According to optB88-vdW//rev-vdW-DF2, CH3 adsorbed on Si-terminated PtSi(011) (axes b < a < c) with 15.8 Si per nm² adsorbed beforehand (in-plane cell area 1.58 nm²) (remark: the same calculation in rev-vdW-DF2 missed its lab check on clean surfaces; the surface itself rearranges; the layer rearranges into a lower form than its reference; the search may have missed a lower arrangement of the layer) has a binding energy to the surface (negative if bound) of -3.07 eV and an adsorption energy difference from the bare surface (positive if weaker) of -0.08 eV.
According to optB88-vdW//rev-vdW-DF2, HCHO on EtCp-precovered Rh(111) (1.9 EtCp/nm²) (in-plane cell area 1.57 nm²) (remark: the same calculation in rev-vdW-DF2 missed its lab check on clean surfaces) has a binding energy to the surface (negative if bound) of -1.05 eV.
According to ωB97M-V//r²SCAN+rVV10, hexafluoroacetylacetone (enol) adsorbed on α-cristobalite SiO2(101) with 4.9 F per nm² (molecularly adsorbed at 0.61 per nm²) (remark: not checked against measurements) has a ΔE_ads (negative means binding) of -0.54 eV.
According to r²SCAN+rVV10, PH3 precursor or reactant on an unpassivated β-Si3N4(10-10) surface (molecularly adsorbed at 0.76 per nm²) (remark: not checked against measurements) has a ΔE_ads (negative means binding) of -1.32 eV.
According to RPBE//rev-vdW-DF2, SiF3N(CH3)2 on Co/Si-terminated CoSi2(110) (remark: the same calculation in rev-vdW-DF2 missed its lab check) has a binding energy to the surface (negative if bound) of 0.40 eV and a formation energy relative to CH4(g), NH3(g), SiH4(g), HF(g) and H2(g) of -1.24 eV.
According to rev-vdW-DF2, SiH(CH3)3 adsorbed on Ru(0001) precovered with 3.1 Me-amd per nm² (1.59 nm² cell, Me-amd: N,N'-dimethylacetamidinate) (remark: this method missed its lab check on clean surfaces) has a binding energy to the surface (negative if bound) of -0.39 eV.
At the RPBE//rev-vdW-DF2 level, Si(CH3)3(N(C(CH3)(NCH3))(CH3)) adsorbed on Ni(111) (remark: the same calculation in rev-vdW-DF2 missed its lab check) shows a binding energy to the surface (negative if bound) of 1.08 eV and an E_form using CH4, NH3, SiH4 and H2 gases as references of 7.49 eV.
At the rev-vdW-DF2//r²SCAN+rVV10 level, NO on Si(100)-(2×1) where every dimer carries one NH2 on one atom and one H on the other, the NH2 always on the same side of the row (molecularly adsorbed at 0.85 per nm²) (remark: not checked against measurements; at best metastable, as a reacted form is lower in r2SCAN+rVV10) shows a ΔE_ads (negative means binding) of -0.24 eV.
According to r²SCAN+rVV10//rev-vdW-DF2, TiI4 adsorbed on Al-terminated γ-TiAl(110) precovered with 8.8 CH3 per nm² (in-plane cell area 1.37 nm²) (remark: the same calculation in rev-vdW-DF2 missed its lab check on clean surfaces; the surface itself rearranges; the energy of spin polarization is rev-vdW-DF2's; the layer rearranges into a lower form than its reference; the layer has a lower arrangement that the search missed; the search may have missed a lower arrangement of the layer; may include a further rebuilding of the surface; the layer is metastable; the slab's lower magnetic state isn't used) has a binding energy to the surface (negative if bound) of -0.75 eV.
According to r²SCAN+rVV10//rev-vdW-DF2, Ru(Me-amd)2(CO)2 adsorbed on Al-terminated RuAl(100) precovered with 4.3 C2H5 per nm² (1.61 nm² cell, Me-amd: N,N'-dimethylacetamidinate) (remark: the same calculation in rev-vdW-DF2 missed its lab check on clean surfaces) has a binding energy to the surface (negative if bound) of -1.14 eV.
At the ωB97M-V//r²SCAN+rVV10 level, SiMe4 adsorbed on hydroxylated monoclinic HfO2(001), with 7.6 bridging OH per nm² (coverage 0.95 per nm², intact) (remark: not checked against measurements) shows a ΔE_ads (negative means binding) of -0.57 eV.
According to RPBE//rev-vdW-DF2, HCl/Si-covered δ-Ni2Si(100) (b < a < c, Ni-terminated, 15.3 Si/nm²) (in-plane cell area 1.05 nm²) (remark: the same calculation in rev-vdW-DF2 missed its lab check on clean surfaces) has a binding energy to the surface (negative if bound) of 0.02 eV.
According to r²SCAN+rVV10//rev-vdW-DF2, O3 on EtCp-precovered Ir(111) (1.2 EtCp/nm²) (in-plane cell area 1.61 nm²) (remark: the same calculation in rev-vdW-DF2 missed its lab check on clean surfaces; an adsorbed state may be short-lived; it may split as it lands) has a binding energy to the surface (negative if bound) of -3.39 eV.
According to r²SCAN+rVV10, an atomic N adsorbate on Ge(110) capped with one H per top Ge atom (coverage of 0.74 nm⁻²) (remark: not checked against measurements; at best metastable, as a reacted form is lower in r2SCAN+rVV10; a bond of the surface opens) has a ΔE_ads (negative means binding) of -2.87 eV and an adsorption energy E_ads, with ½ E(N2) as the adsorbate reference of 1.92 eV.
At the HSE06-D3//r²SCAN+rVV10 level, acetic acid adsorbed on amorphous Ta2O5 with 4.7 OH per nm² (molecularly adsorbed at 0.79 per nm²) (remark: not checked against measurements; one small patch, and a learned potential made the glass; the surface is metastable, as it has a lower form; at best metastable, as a reacted form is lower in r2SCAN+rVV10) shows a ΔE_ads (negative means binding) of -1.29 eV.
At the HSE06-D3//r²SCAN+rVV10 level, atomic N adsorbed on GaN(0001), with three F for every four top Ga atoms (coverage of 0.95 nm⁻²) (remark: not checked against measurements; the slab has an unscreened polarization field; a bond of the surface opens) shows a ΔE_ads (negative means binding) of -2.08 eV and an adsorption energy E_ads, with ½ E(N2) as the adsorbate reference of 2.82 eV.